First-principles data

Formula	Space group	Method	Static ε_r
LiSr3NbO6	R-3c	HSE06	29
monoclinic LuHfO3F	P2_1, #4	r2SCAN	15
monoclinic Na2Sr2Ti4VSi2O16(PO4)	Pc, #7	r2SCAN	17
monoclinic Bi2HgSe2Cl4	C2/m, #12	r2SCAN	27
orthorhombic KAlO2	-	r2SCAN	8
orthorhombic Ba3O2(O2)	Imm2, #44	r2SCAN	20
monoclinic Cs2PbB2O5	C2, #5	r2SCAN	10
tetragonal BaBr2Cl4	I422, #97	r2SCAN	20
rhombohedral KBi3O6	R3, #146	r2SCAN	23
Na2MgF4	Cmmm	r2SCAN	4
monoclinic Ta2O3(C2O4)2	C2/m, #12	r2SCAN+rVV10	12
tetragonal Li2ZnF4	I-42m, #121	r2SCAN	4
orthorhombic Al4As2O9	Pbam, #55	r2SCAN	9
tetragonal MgIn2SnAs4	I-42m, #121	r2SCAN+rVV10	14
orthorhombic Rb6W2MoO12	Fddd, #70	r2SCAN	5
tetragonal Zr3TiO8	I-42m, #121	r2SCAN	38
monoclinic Be2GeF6	C2, #5	r2SCAN+rVV10	6
monoclinic Li2P2S6	C2/m, #12	r2SCAN+D4	9
rhombohedral RbCdScTe3	R-3m, #166	r2SCAN	13
ThSi4O10	P4/ncc	r2SCAN	7
MgC2O4	P21/c	r2SCAN+rVV10	6
rhombohedral CaSnP2Se6	R3, #146	r2SCAN	14
YBiNb2O8	C2	r2SCAN	33
NaSi3BO8	P-1	r2SCAN	6